{"compound": "MgSn2Se3", "space_group": "P-3m1", "method": "MACE-MPA-0 (machine-learned potential)", "volume [Å³ per atom]": 25.7}
{"compound": "NbIn2", "space_group": "P4/mmm", "method": "DFT-HSE06", "volume [Å³ per atom]": 21.5}
{"compound": "Ti2Cu", "space_group": "I4/mmm", "method": "MACE-MPA-0 (machine-learned potential)", "volume [Å³ per atom]": 15.3}
{"compound": "InGa2AlAs4", "space_group": "Amm2", "method": "PET-OMat-S (machine-learned potential)", "volume [Å³ per atom]": 25.2}